compound; space group; system; theory; E_vac − E_CBM [eV]
magnesium cadmium sulfide MgCd3S4; P-43m, cubic; (210) slab, top layer Cd (out of MgCd), then half a plane of S, half a plane of Cd and 2 S, from the bulk band edges; HSE06; 3.8
GeSiO4; P3121, trigonal; (0001) slab, top layer O, then Si, from the bulk band edges; r²SCAN; 3.8
potassium copper neptunium sulfide KCuNpS3; Cmcm, orthorhombic; (001) slab, top layer S, then Np, from the bulk band edges; r²SCAN; 4.4
Ba2SiTe4; P21/m, monoclinic; (001) slab, top layer Ba, then Te, from the bulk band edges; HSE06; 2.4